[SOGGA] Na5AuBr4 (space group C2/m, no. 12) (remark: doubtful): electron band mass = 0.66 m_0
[HSE06] ordered KInAs0.5P0.5 (space group P-1, no. 2) (remark: doubtful): electron band mass = 0.21 m_0
[SCAN+rVV10] CdZn4Te5 (space group Cm): electron band mass = 0.09 m_0
[HISS+SOC] KCaClBr2 (space group Cmcm, no. 63): electron band mass = 0.38 m_0
[r2SCAN+D3(BJ)] ZrS2Br2 (space group C2/m) (remark: doubtful): electron band mass = 1.82 m_0
[PBEsol] ordered BeMg2Te0.5SeS1.5 (space group Cm, no. 8): electron band mass = 0.25 m_0
[BLYP] K2PbSnAs2 (space group P3m1): electron band mass = 0.80 m_0
[HISS] LiH2N (space group C2/c), sheet, 1 layer: electron band mass = 0.77 m_0
[HSE06+D3] C3NH5Br (space group P-1, no. 2), nanosheet, 1 layer (remark: doubtful): electron band mass = 2.01 m_0
[LAK] K3AgAu2As2 (space group C2/m, no. 12) (remark: doubtful): electron band mass = 0.39 m_0
[r2SCAN] Mg3CdSn2O8 (space group Pm): electron band mass = 0.30 m_0
[r2SCAN] ordered Sn0.75Si0.25O2 (space group P3m1, no. 156): electron band mass = 0.40 m_0
[r2SCAN] ordered Ba2SiTe3.5S0.5 (space group Pm, no. 6): electron band mass = 0.52 m_0
[r2SCAN] MgHgZnCdS4 (space group Cm): electron band mass = 0.16 m_0
[r2SCAN] BaSrPbV2O8 (space group R3m): electron band mass = 1.16 m_0
[HISS] InGeS3 (space group C2/m, no. 12): electron band mass = 0.31 m_0